Calculated properties

Calculations on As on the Si site at the (101) twin boundary in C54 TiSi2 (one solute atom per 0.80 nm², with a the shortest axis and c the longest) with r²SCAN (remark: not checked against measurements) yield an E_seg at the most stable segregation site, relative to a substitutional site in bulk TiSi2 (negative if bound) of 0.19 eV.